First-principles data

| Formula | Space group | Case | Method | Defect formation energy [eV] |
|---|---|---|---|---|
| Y2VIr3 | #166 | neutral yttrium-on-vanadium antisite, relative to the pure elements, supercell of 24 atoms | MACE-MPA-0 (machine-learned potential) | 1.2 |